First-principles data

formula & symmetry & functional & computed E$_{gap}$ [eV] \\
\hline
BaBiO(BO3) & Pnma & HSE06 & 5.04 \\